With optB88-vdW//rev-vdW-DF2, we obtain for O(ads) on Ir(111) predosed with C to 3.9 atoms per nm² (1.03 nm² cell) (remark: the same calculation in rev-vdW-DF2 missed its lab check on clean surfaces; the search may have missed a lower arrangement of the layer) a formation energy with H2O(g) and H2(g) as reference states of 0.85 eV and a ΔE_ads relative to the clean surface (positive = weaker adsorption) of 0.45 eV.

With ωB97M-V/SMD//B3LYP-D4, we obtain for the reaction of B(OH)2–NHSiH3 (model compound for SiBN) with HF and the H3O⁺ ion that cleaves the B–N linkage in water (3 further explicit waters, etchant at 1 mol/L, its parts already together, associative path) (remark: this method missed its lab check) a gas-phase electronic contribution to ΔG‡ at 25 °C of -72.0 kJ mol⁻¹, a continuum solvation correction ΔΔG_solv to the free-energy barrier at 25 °C of 36.7 kJ mol⁻¹, a contribution of the zero-point energy change to the free energy of activation at 25 °C of 14.4 kJ mol⁻¹, a thermal enthalpy correction to ΔG‡ (excluding ZPE) at 25 °C of -0.5 kJ mol⁻¹ and an entropic barrier −TΔS‡ at 25 °C of 55.2 kJ mol⁻¹.

Calculations on a 3-atom Ta cluster on α-cristobalite SiO2(101) with 4.9 single silanols per nm² (unreacted with the surface) with rev-vdW-DF2 (remark: the same calculation in r2SCAN+rVV10 missed its lab check; may include a change of the surface itself; a much lower form may have been missed; rests on an intact structure that is metastable against reacting with the surface; the heaped form may be barely stable, or a saddle) yield an energy of the heaped or upright form less the flat-lying form of 0.58 eV.

Calculations on the dissociation of CHClI⁻ into CHCl and I⁻ in the gas phase with ωB97M-V//ωB97X-D3(BJ) (remark: not checked against measurements; a ground state's spin is unsure) yield an energy change on dissociation at 0 K of 0.98 eV.

Calculations on C on N's site next to O on N's site in wurtzite AlN (P63mc) (in its lowest form at each charge) with DD-r2SCAN (remark: not checked against measurements) yield a min eig(P_ij), elastic dipole tensor, q = +1, E_F − E_VBM = 0 (positive for expansion) of 1.3 eV, an intermediate principal value of the force dipole tensor (elastic dipole, positive for dilation of the crystal) in the +1 charge state, E_F at the valence band top of 3.1 eV and a largest elastic dipole eigenvalue at charge +1, Fermi energy at the valence-band maximum (positive if the lattice expands) of 7.1 eV.

With LAK ΔSCF on r2SCAN geometries, we obtain for an O atom (neighbours Ga at 1.98 Å (which has 4 O), In at 2.13 Å (5 O), Zn at 2.16 Å (5 O), In at 2.20 Å (5 O); 2.27 Å from the defect) at an O vacancy (charge +2; the missing O was bonded to 1 In, 2 Ga and 1 Zn; nearest metals Ga at 2.3 Å, In at 2.4 Å, Ga at 2.5 Å, Ga at 2.8 Å and Zn at 2.9 Å) in a-InGaZnO4 (remark: not checked against measurements; a learned potential made the glass; without the cell's charged background, about 0.2 eV higher per unit of positive charge) an oxygen 1s core-level binding energy minus its mean value in the film without defects of 0.37 eV.

With r2SCAN meta-GGA, we obtain for a nearest-neighbor H_i–C_i pair in cubic diamond (C) (charge -1, Cs symmetry, further mode above the host's phonon bands: the only one, largest on a C with 4 C as neighbours) a harmonic vibrational frequency of 1387 cm⁻¹.

Calculations on C diffusion in fcc Rh (bulk) with RPBE (remark: the same calculation in r2SCAN missed its lab check) yield a migration barrier of the interstitial C of 1.54 eV.